Calculated properties

Cu1 V7 (I4/mmm) / PBEsol / C33 272.2 GPa / C44 41.57 GPa / polycrystalline Poisson's ratio ν (Hill average) 0.374 / longitudinal sound speed in the polycrystalline material 6.238 km s⁻¹ / vt (polycrystal) 2.794 km s⁻¹ / Debye temperature from elastic constants 401.5 K
Sc2 Se1 Te2 (R-3m) / LDA / C33 54.47 GPa / C44 18.50 GPa / polycrystalline Poisson's ratio ν (Hill average) 0.216
In1 P1 S1 Zn1 (R3m) / PBEsol / C33 128.5 GPa / C44 27.19 GPa / polycrystalline Poisson's ratio ν (Hill average) 0.303 / longitudinal sound speed in the polycrystalline material 4.971 km s⁻¹ / vt (polycrystal) 2.643 km s⁻¹ / Debye temperature from elastic constants 311.5 K
ordered Hg0.5Zn0.5Se (P6_3mc) / r²SCAN / C33 104.0 GPa / C44 17.53 GPa / polycrystalline Poisson's ratio ν (Hill average) 0.343 / longitudinal sound speed in the polycrystalline material 3.469 km s⁻¹ / vt (polycrystal) 1.694 km s⁻¹ / Debye temperature from elastic constants 191.4 K
Ge2 Mo5 Ru1 (P-4m2) / PBEsol / C33 452.1 GPa / C44 86.39 GPa / polycrystalline Poisson's ratio ν (Hill average) 0.323 / longitudinal sound speed in the polycrystalline material 6.208 km s⁻¹ / vt (polycrystal) 3.174 km s⁻¹ / Debye temperature from elastic constants 433.0 K
TlNiGaF6 (P312) / r²SCAN / C33 53.55 GPa / C44 15.37 GPa / largest local magnetic moment (spin contribution) 1.757 μ_B / polycrystalline Poisson's ratio ν (Hill average) 0.337 / longitudinal sound speed in the polycrystalline material 3.718 km s⁻¹ / vt (polycrystal) 1.842 km s⁻¹
Ac1 Cs1 Se2 (P6_3/mmc) / r²SCAN / C33 50.48 GPa / C44 16.20 GPa / polycrystalline Poisson's ratio ν (Hill average) 0.268 / longitudinal sound speed in the polycrystalline material 3.123 km s⁻¹ / vt (polycrystal) 1.758 km s⁻¹ / Debye temperature from elastic constants 171.9 K
Hf1 Se6 Sn1 Zr1 (P3m1) / rev-vdW-DF2 / C33 36.27 GPa / C44 9.71 GPa / polycrystalline Poisson's ratio ν (Hill average) 0.235
CuAl3As2S2 (P-4m2), on the lattice of CuAl3As2Se2 / PBEsol / C33 84.56 GPa / C44 43.90 GPa / polycrystalline Poisson's ratio ν (Hill average) 0.231 / longitudinal sound speed in the polycrystalline material 5.497 km s⁻¹ / vt (polycrystal) 3.253 km s⁻¹ / Debye temperature from elastic constants 382.1 K
Mg1 Te2 Zr1 (P6_3/mmc) / r²SCAN / C33 123.9 GPa / C44 48.44 GPa / polycrystalline Poisson's ratio ν (Hill average) 0.269 / longitudinal sound speed in the polycrystalline material 4.427 km s⁻¹ / vt (polycrystal) 2.490 km s⁻¹ / Debye temperature from elastic constants 280.9 K
LiAlSe2 (lithium aluminum selenide) (I-42d) / PBEsol / C33 51.84 GPa / C44 26.57 GPa / polycrystalline Poisson's ratio ν (Hill average) 0.312 / longitudinal sound speed in the polycrystalline material 4.224 km s⁻¹ / vt (polycrystal) 2.210 km s⁻¹ / Debye temperature from elastic constants 259.2 K
Ba2Cu2ZnO2S2 (I4/mmm) / PBEsol / C33 102.4 GPa / C44 48.66 GPa / polycrystalline Poisson's ratio ν (Hill average) 0.272 / longitudinal sound speed in the polycrystalline material 4.834 km s⁻¹ / vt (polycrystal) 2.705 km s⁻¹ / Debye temperature from elastic constants 350.4 K
Ti4SnSiN2 (P-6m2) / r²SCAN / C33 310.3 GPa / C44 122.3 GPa / polycrystalline Poisson's ratio ν (Hill average) 0.265 / longitudinal sound speed in the polycrystalline material 7.197 km s⁻¹ / vt (polycrystal) 4.067 km s⁻¹ / Debye temperature from elastic constants 568.6 K
ZnSnF6 (zinc hexafluorostannate) (R-3) / PBEsol / C33 77.50 GPa / C44 39.08 GPa / polycrystalline Poisson's ratio ν (Hill average) 0.106 / longitudinal sound speed in the polycrystalline material 3.505 km s⁻¹ / vt (polycrystal) 2.327 km s⁻¹ / Debye temperature from elastic constants 317.9 K
Ag3 Bi1 Cs1 Rb2 Sb1 (R3m) / r²SCAN / C33 31.84 GPa / C44 11.79 GPa / polycrystalline Poisson's ratio ν (Hill average) 0.286 / longitudinal sound speed in the polycrystalline material 2.335 km s⁻¹ / vt (polycrystal) 1.277 km s⁻¹ / Debye temperature from elastic constants 129.0 K
As2 Co1 Re1 (P6_3/mmc) / PBEsol / C33 349.5 GPa / C44 142.0 GPa / polycrystalline Poisson's ratio ν (Hill average) 0.370
Ga3 S1 Se3 (R-3m) / r²SCAN / C33 119.7 GPa / C44 21.71 GPa / polycrystalline Poisson's ratio ν (Hill average) 0.345 / longitudinal sound speed in the polycrystalline material 4.360 km s⁻¹ / vt (polycrystal) 2.122 km s⁻¹ / Debye temperature from elastic constants 254.6 K
As2 La2 O2 Ti1 Zn1 (P-4m2) / HSE06 / C33 115.8 GPa / C44 34.56 GPa / polycrystalline Poisson's ratio ν (Hill average) 0.268 / longitudinal sound speed in the polycrystalline material 4.794 km s⁻¹ / vt (polycrystal) 2.700 km s⁻¹ / Debye temperature from elastic constants 334.1 K
SnC2Si13 (P-42m) / PBEsol / C33 161.0 GPa / C44 71.47 GPa / polycrystalline Poisson's ratio ν (Hill average) 0.254 / calculated Vickers hardness (empirical relation) 9.166 GPa / longitudinal sound speed in the polycrystalline material 7.896 km s⁻¹ / vt (polycrystal) 4.533 km s⁻¹
Cu3 Se2 (R32) / HSE06 / C33 86.04 GPa / C44 21.72 GPa / polycrystalline Poisson's ratio ν (Hill average) 0.352 / longitudinal sound speed in the polycrystalline material 3.813 km s⁻¹ / vt (polycrystal) 1.820 km s⁻¹ / Debye temperature from elastic constants 236.4 K
B1 In1 Nb1 Ta1 (P-3m1) / r²SCAN / C33 272.2 GPa / C44 114.2 GPa / polycrystalline Poisson's ratio ν (Hill average) 0.246 / longitudinal sound speed in the polycrystalline material 5.364 km s⁻¹ / vt (polycrystal) 3.114 km s⁻¹ / Debye temperature from elastic constants 405.2 K
Hf2 Nb1 S8 Ta1 (P3m1) / rVV10 / C33 48.89 GPa / C44 12.53 GPa / polycrystalline Poisson's ratio ν (Hill average) 0.235
Al1 Cr7 (I4/mmm) / PBEsol / C33 389.5 GPa / C44 109.8 GPa / polycrystalline Poisson's ratio ν (Hill average) 0.299 / longitudinal sound speed in the polycrystalline material 7.564 km s⁻¹ / vt (polycrystal) 4.051 km s⁻¹ / Debye temperature from elastic constants 597.3 K
Br2 Ge1 La2 (P-3m1) / vdW-DF-C09 / C33 31.84 GPa / C44 16.89 GPa / polycrystalline Poisson's ratio ν (Hill average) 0.274
Mg1 Sn1 Zn1 (P6_3/mmc) / PBEsol / C33 81.35 GPa / C44 6.72 GPa / polycrystalline Poisson's ratio ν (Hill average) 0.453
Ba2 Mo2 O5 P1 (P4/mmm) / HSE06 / C33 352.2 GPa / C44 73.26 GPa / polycrystalline Poisson's ratio ν (Hill average) 0.273 / longitudinal sound speed in the polycrystalline material 6.692 km s⁻¹ / vt (polycrystal) 3.738 km s⁻¹ / Debye temperature from elastic constants 509.4 K
Al5 Cu1 Ti4 (P4/mmm) / PBEsol / C33 159.8 GPa / C44 118.0 GPa / polycrystalline Poisson's ratio ν (Hill average) 0.263 / longitudinal sound speed in the polycrystalline material 7.083 km s⁻¹ / vt (polycrystal) 4.014 km s⁻¹ / Debye temperature from elastic constants 536.5 K
AgReO4 (I41cd) / r²SCAN / C33 64.83 GPa / C44 7.90 GPa / polycrystalline Poisson's ratio ν (Hill average) 0.366 / longitudinal sound speed in the polycrystalline material 2.650 km s⁻¹ / vt (polycrystal) 1.217 km s⁻¹ / Debye temperature from elastic constants 159.7 K
Lu1 O6 Sb1 Zr1 (P312) / r²SCAN / C33 181.1 GPa / C44 91.12 GPa / polycrystalline Poisson's ratio ν (Hill average) 0.289 / longitudinal sound speed in the polycrystalline material 6.245 km s⁻¹ / vt (polycrystal) 3.401 km s⁻¹ / Debye temperature from elastic constants 480.4 K
Zr6N6TeS2 (P-31m) / HSE06 / C33 264.9 GPa / C44 95.30 GPa / polycrystalline Poisson's ratio ν (Hill average) 0.279 / longitudinal sound speed in the polycrystalline material 6.740 km s⁻¹ / vt (polycrystal) 3.732 km s⁻¹ / Debye temperature from elastic constants 499.7 K
La1 Sb1 Zn1 (P6_3/mmc) / PBEsol / C33 75.11 GPa / C44 55.80 GPa / polycrystalline Poisson's ratio ν (Hill average) 0.292 / longitudinal sound speed in the polycrystalline material 3.884 km s⁻¹ / vt (polycrystal) 2.104 km s⁻¹ / Debye temperature from elastic constants 239.6 K
Ba2 P3 Pd2 Pt2 (I-4m2) / r²SCAN / C33 178.6 GPa / C44 45.46 GPa / polycrystalline Poisson's ratio ν (Hill average) 0.322 / longitudinal sound speed in the polycrystalline material 4.330 km s⁻¹ / vt (polycrystal) 2.219 km s⁻¹ / Debye temperature from elastic constants 271.1 K